DFT results

monoclinic ZrO$_{2}$, Ti on the Zr site paired with N on the O site, charge +2, spin 1/2, on the O site with 3 Zr at a mean 2.09 Å, about C1 symmetry, nucleus: Zr with 6 O at 2.05 to 2.27 Å and 1 N at 2.37 Å, 2.37 Å from the atom with the most spin; HSE06 hybrid DFT (remark: not checked against measurements); quadrupole coupling eQVzz/h of ⁹¹Zr 30.7 MHz; field-gradient asymmetry η 0.77